TaVSn2Se8 (P-1) / rVV10 (remark: doubtful: the cell and its end members may not have kept one structure) / ΔH_mix relative to TaSnSe₄ (C2/m) and VSnSe₄ (C2/m): -3.104 meV per atom